DFT results

Crystal; Case; Functional; Remark; Result
H-covered Si(111); "reaction SiH4(g) + H* → SiH3* + H2(g) (exchange with a surface group; the molecule's Si atom gives one of its own H atoms to the leaving group, and takes the surface's) at a surface Si atom, 1.15 nm² cell"; r2SCAN+rVV10; -; "ZPE(TS) − ZPE(adsorbed state) -0.13 eV; ZPE correction to the transition state energy, referenced to the separated reactants -0.10 eV; change in the pre-reaction adsorption energy on including ZPE 0.03 eV; change in zero-point energy from the separated reactants to the separated products -0.10 eV"
hydroxylated α-cristobalite SiO2(101) with 4.9 single silanols per nm²; "reaction O-HfCl3* + N2H4 → O-HfCl2(NHNH2)* + HCl (co-reactant's ligand exchange; following O-H* + HfCl4 → O-HfCl3* + HCl; the grafted Hf is bonded to one O and one OH of the surface), in-plane supercell area 1.63 nm²"; r2SCAN+rVV10; the saddle may be that of another motion; "ZPE(TS) − ZPE(adsorbed state) -0.17 eV; ZPE correction to the transition state energy, referenced to the separated reactants -0.07 eV"
clean (111) surface of iridium; etch step NF3(g) → F (on 1 Ir) + NF2 (on 1 Ir) (NF3 breaking its N-F bond), 1.02 nm² slab cell; r2SCAN+rVV10; -; "ΔE_ZPE for the barrier measured from the adsorbed state -0.03 eV; ZPE correction to the transition-state energy (vs. separated reactants) -0.02 eV; ZPE contribution to the adsorption energy of the unreacted adsorbed state 0.01 eV; ZPE(product) − ZPE(separated reactants) -0.03 eV"
otherwise clean Si0.5Ge0.5(001)-2×1, strained to the lattice of Si (−2.0%); reaction H* + H* → H2(g) (recombinative desorption) at neighbouring atoms of two dimers in one row (Si-H and Si-H), 2.36 nm² cell; r2SCAN+rVV10; one random arrangement of the alloy; "zero-point correction to the activation barrier -0.13 eV; zero-point vibrational contribution to the energy of reaction to the separated products -0.16 eV"
H-passivated Ge(111); "reaction BCl3(g) + H* → BCl2* + HCl(g) (exchange with a surface group; the two bonds swap partners) at a surface Ge atom, in-plane supercell area 1.25 nm²"; r2SCAN+rVV10; -; "ZPE(TS) − ZPE(adsorbed state) -0.05 eV; ZPE correction to the transition state energy, referenced to the separated reactants -0.05 eV; change in the pre-reaction adsorption energy on including ZPE 0.01 eV; change in zero-point energy from the separated reactants to the separated products -0.04 eV"